Computed values

IrZnBr6 (P-3) was studied in LDA, where its DOS within ~0.4 eV of E_F equals 0.665 states/eV per atom.
In12NiCo3 (Amm2) (at 3 GPa) was studied in r2SCAN, where its DOS within ~0.4 eV of E_F equals 0.402 states/eV per atom.